DFT results

| formula | space group | functional | bulk modulus [GPa] |
|---|---|---|---|
| tetragonal LaIr2Ge2 | P4/nmm | r²SCAN+rVV10 | 168 |
| rhombohedral Ba3(PO4)2 | R-3m | r2SCAN meta-GGA | 80 |